r2SCAN+D3(BJ) run on InGaO3 II finished: ΔE_f = -2.04 eV atom⁻¹
AM05 run on Ba2Al4Si3Sn (P-4m2) finished: ΔE_f = -0.27 eV atom⁻¹
GGA-PBEsol run on SiTe2 (I-42d) finished: ΔE_f = 0.00 eV atom⁻¹
vdW-DF-cx run on MgZn3S2Te2 (R3m) finished: ΔE_f = -0.67 eV atom⁻¹